Computed values

amorphous oxide of Ga and Zn in the atomic ratio 1:2, O atom (neighbours Ga at 1.86 Å (which has 4 O), Ga at 1.91 Å (4 O), Zn at 2.05 Å (4 O), Zn at 2.05 Å (4 O); 3.43 Å from the defect) at an O vacancy (charge +2; the missing O was bonded to 1 Ga and 2 Zn; nearest metals Zn at 2.5 Å, Zn at 2.5 Å, Ga at 2.9 Å, Ga at 3.1 Å and Ga at 3.4 Å), broadened by 1 eV, energy scale aligned to the experimental peak of ZnO | r²SCAN with a full core hole (remark: such values missed their lab check; a learned potential made the glass; includes a lasting rearrangement of the glass) | leading-edge position of the O K-edge XAS at σ$_{abs}$ = 0.25 Mb: 532.97 eV | E$_{centroid}$ (O K-edge XAS, 528–548 eV): 539.08 eV | O K-edge NEXAFS peak position (1st of 2): 536.0 eV | O K-edge absorption peak energy (2nd of 2 peaks): 537.9 eV